KYMo2O8 (Pbcn): calculated and measured properties

Density: calculated: r2SCAN+rVV10 4.13 g/cm³; DFT (r2SCAN) 4 g/cm³ | experiment: 4.1 g/cm³ (orthorhombic, directly measured)